LAK + Landauer transport gives the CsCl-type NiAl Σ3 (111)[1-10] symmetric tilt boundary with Mo replacing Ni (1.76 solute atoms per nm²) (remark: the same calculation in r2SCAN missed its lab check on pure metals' clean boundaries; may not be converged) a change in specific resistance relative to the clean grain boundary of 0.32 fΩ m², an ASR (area-specific resistance) of 1.04 fΩ m², an average electron reflection coefficient of 52.8 % and a Landauer–Büttiker conductance per unit area of 0.5086 ×10¹⁵ S/m².
PBEsol + SOC + Landauer transport predicts that F solutes at the coherent Σ3 (112) twin, tilt axis [1-10], in bcc W (substituting for W, 1.36 solute atoms per nm²) (remark: the same calculation in r2SCAN missed its lab check on pure metals' clean boundaries; may not be converged) has a change in specific resistance relative to the clean grain boundary of 0.22 fΩ m², an ASR (area-specific resistance) of 1.41 fΩ m², an average electron reflection coefficient of 52.4 % and a Landauer–Büttiker conductance per unit area of 0.3719 ×10¹⁵ S/m².